Simulation summary

We ran optB88-vdW on rhombohedral Y3C(11-20) surface (R-3m) (7.1 Å film) and found that its density of states within about 0.2 eV of the Fermi level is 0.965 states/eV per atom.